DFT results

Within PBEsol, a neutral P monovacancy in Al2GaInP4 [I-42m] (40-atom cell, from the pure elements) is found to have a defect formation enthalpy ΔHf of 3.50 eV.

Neutral antisite Ag on the Sn sublattice in SnAg7 [Fm-3m] (32-atom cell, Ag-rich) was studied in PBEsol, where its defect formation enthalpy ΔHf equals 0.06 eV.